Simulation summary

Task: estimate the MACE-MPA-0+D3(BJ) (machine-learned potential) result for InGaSSe [Cm].
Answer: volume per atom 23.6 Å3/atom

Q: What does PET-OMAD-S (machine-learned potential) give for tetragonal Sr2PtH4 [I4/mmm]?
A: The volume per atom is 14.1 Å3/atom.

Q: What does WC give for Lu2RuNi3 [R-3m] (-1.2% biaxial strain in the (10-10) plane)?
A: The volume per atom is 14.5 Å3/atom.

Q: What does DFT-HSE06 give for Cu2ScGaS4 [I-4]?
A: The volume per atom is 20.1 Å3/atom.